Q: What does HSE06 hybrid DFT give for palladium diantimonide (PdSb2) in Pnnm (+2.4% strain applied along the [010] axis)?
A: The calculated electronic band gap is 0.00 eV.
Measurements on unstrained PdSb2 (Pa-3) find a band gap of 0 eV (a metal, no gap).